First-principles data

Within r²SCAN+rVV10, MoWNb2Se8 (space group Pmm2) is found to have a N(E) within ~0.4 eV of E_F of 0.394 states/eV per atom.